UIrSi3 (space group I4mm), (100) surface, ending in UIrSi3 over UIrSi3
functional: DFT (r2SCAN)
U magnetic moment (topmost sites, within atomic spheres): 2.48 μ_B

MnTa<sub>2</sub>Te<sub>6</sub>(20-1) surface (space group C2/m), terminated by Te over 2 Te
functional: r2SCAN+rVV10
Mn magnetic moment (topmost sites, within atomic spheres): 3.54 μ_B

BaGdCo2O5 (space group P4/mmm), (101) surface, ending in half a plane of Ba over O
functional: DFT (r2SCAN)
Co magnetic moment (topmost sites, within atomic spheres): 2.25 μ_B
Gd magnetic moment (topmost sites, within atomic spheres): 6.86 μ_B

Sc5Al (space group Cmmm), (110) surface, ending in half a plane of Sc over Sc and Sc
functional: DFT (r2SCAN)
Sc magnetic moment (topmost sites, within atomic spheres): 0.41 μ_B

Cs3Cr2Cl9 (space group P63/mmc), (10-11) surface, ending in Cl over Cs
functional: r2SCAN+U+rVV10
Cr magnetic moment (topmost sites, within atomic spheres): 2.67 μ_B

CuTi<sub>2</sub>O<sub>2</sub>(PO<sub>4</sub>)<sub>2</sub>(001) surface (space group P2<sub>1</sub>/c), terminated by Ti over O
functional: DFT (r2SCAN)
Cu magnetic moment (topmost sites, within atomic spheres): 0.67 μ_B

Ca<sub>2</sub>Fe<sub>2</sub>Si<sub>2</sub>C(20-1) surface (space group C2/m), terminated by Si over Fe
functional: DFT (r2SCAN)
Fe magnetic moment (topmost sites, within atomic spheres): 1.44 μ_B

Cs<sub>3</sub>W<sub>2</sub>Cl<sub>9</sub>(0001) surface (space group P6<sub>3</sub>/mmc), terminated by Cs over 3 Cl
functional: r2SCAN+U+rVV10
W magnetic moment (topmost sites, within atomic spheres): 1.77 μ_B

K2Ni(SO4)2·6H2O (space group P21/c), (10-2) surface, ending in half a plane of H over half a plane of H and H
functional: r2SCAN+U
Ni magnetic moment (topmost sites, within atomic spheres): 1.73 μ_B

CaCo2Ga3 (space group Cmcm), (001) surface, ending in half a plane of Co over CaGa3
functional: DFT (r2SCAN)
Co magnetic moment (topmost sites, within atomic spheres): 1.69 μ_B

Fe<sub>2</sub>NiGa inverse Heusler alloy(110) surface, terminated by Fe<sub>2</sub>NiGa over Fe<sub>2</sub>NiGa
functional: DFT (r2SCAN)
Fe magnetic moment (topmost sites, within atomic spheres): 2.94 μ_B
Ni magnetic moment (topmost sites, within atomic spheres): 0.48 μ_B

HoMn<sub>2</sub>Ge<sub>2</sub>(103) surface (space group I4/mmm), terminated by Mn over Ge
functional: DFT (r2SCAN)
remark: 4f moments left out
Mn magnetic moment (topmost sites, within atomic spheres): 3.92 μ_B

CoCO3 (space group R-3c), (10-14) surface, ending in O over CoCO
functional: r2SCAN+U
Co magnetic moment (topmost sites, within atomic spheres): 2.59 μ_B

Mn<sub>4</sub>Co<sub>3</sub>(11-20) surface (space group R-3), terminated by a half-occupied layer of Mn over MnCo
functional: DFT (r2SCAN)
Mn magnetic moment (topmost sites, within atomic spheres): 4.06 μ_B
Co magnetic moment (topmost sites, within atomic spheres): 1.79 μ_B

MnPt<sub>5</sub>(110) surface (space group C2/m), terminated by a half-occupied layer of Mn over Pt
functional: DFT (r2SCAN)
Mn magnetic moment (topmost sites, within atomic spheres): 4.22 μ_B

MoSi2-type FeAl<sub>2</sub>(110) surface, terminated by FeAl<sub>2</sub> over FeAl<sub>2</sub>
functional: DFT (r2SCAN)
Fe magnetic moment (topmost sites, within atomic spheres): 2.22 μ_B

Co5Ir (space group C2/m), (310) surface, ending in Co5Ir over Co5Ir
functional: DFT (r2SCAN)
Co magnetic moment (topmost sites, within atomic spheres): 2.12 μ_B
Ir magnetic moment (topmost sites, within atomic spheres): 0.82 μ_B

CrN (space group Cmcm), (111) surface, ending in half a plane of Cr over N
functional: DFT (r2SCAN)
Cr magnetic moment (topmost sites, within atomic spheres): 2.04 μ_B

Magnéli phase V<sub>8</sub>O<sub>15</sub>(011) surface, terminated by O over O, O, 2 O and V
functional: DFT (r2SCAN)
V magnetic moment (topmost sites, within atomic spheres): 0.75 μ_B

Ca<sub>2</sub>NiN<sub>2</sub>(101) surface (space group I4/mmm), terminated by Ca over N
functional: DFT (r2SCAN)
Ni magnetic moment (topmost sites, within atomic spheres): 1.06 μ_B

Sr3Fe2O8 (space group C2/m), (001) surface, ending in Sr over 2 O
functional: DFT (r2SCAN)
Fe magnetic moment (topmost sites, within atomic spheres): 2.08 μ_B

gamma-manganese(II) sulfide(10-10) surface, terminated by MnS over MnS
functional: DFT (r2SCAN)
Mn magnetic moment (topmost sites, within atomic spheres): 4.06 μ_B

ErCoSi(100) surface (space group Pnma), terminated by Er over Co
functional: DFT (r2SCAN)
remark: 4f moments left out
Co magnetic moment (topmost sites, within atomic spheres): 0.67 μ_B

Y<sub>2</sub>CoCrO<sub>6</sub>(11-3) surface (space group P2<sub>1</sub>/c), terminated by 3 O over O
functional: r2SCAN+U
Cr magnetic moment (topmost sites, within atomic spheres): 2.29 μ_B

LuMoO<sub>4</sub>(010) surface (space group C2/c), terminated by 2 O over Lu
functional: r2SCAN+U
Mo magnetic moment (topmost sites, within atomic spheres): 0.45 μ_B

NiAu<sub>2</sub>F<sub>8</sub>(001) surface (space group P2<sub>1</sub>/c), terminated by F over F and Au
functional: r2SCAN+U
Ni magnetic moment (topmost sites, within atomic spheres): 1.72 μ_B

MnFe<sub>3</sub>Si<sub>8</sub>(104) surface (space group P4/mmm), terminated by 4 Si over MnFe<sub>3</sub>
functional: DFT (r2SCAN)
Mn magnetic moment (topmost sites, within atomic spheres): 2.90 μ_B

μ-Nb<sub>6</sub>Co<sub>7</sub>(01-12) surface (space group R-3m), terminated by Nb<sub>2</sub>Co<sub>2</sub> over Co
functional: DFT (r2SCAN)
Co magnetic moment (topmost sites, within atomic spheres): 1.83 μ_B

BaMnPF(101) surface (space group P4/nmm), terminated by P over MnF
functional: DFT (r2SCAN)
Mn magnetic moment (topmost sites, within atomic spheres): 3.83 μ_B

Cu<sub>5</sub>Cr<sub>2</sub>O<sub>10</sub>(001) surface (space group P-1), terminated by O over O and Cu
functional: DFT (r2SCAN)
Cu magnetic moment (topmost sites, within atomic spheres): 0.23 μ_B

Ca<sub>4</sub>FeN<sub>4</sub>(101) surface (space group Ibca), terminated by a half-occupied layer of N over CaN
functional: DFT (r2SCAN)
Fe magnetic moment (topmost sites, within atomic spheres): 1.74 μ_B

ZnNi2O4 (space group I41/a), (101) surface, ending in half a plane of Ni over Zn
functional: DFT (r2SCAN)
Ni magnetic moment (topmost sites, within atomic spheres): 1.44 μ_B